At the HLE16 level, W₃S₂Se₄ (P3m1) (+1.5% strain along the [112̄0] axis, no transverse cell relaxation) shows a mh* (harmonic average over directions) of 0.802 mₑ.